Calculated properties

| Crystal | Symmetry | Functional | Average QTAIM atomic volume of Ca [Å^3] | Average QTAIM atomic volume of Pd [Å^3] | Average QTAIM atomic volume of Ga [Å^3] |
|---|---|---|---|---|---|
| Ca2PdGa5 | Cmcm | r²SCAN | 14.1 | 28.4 | 20.8 |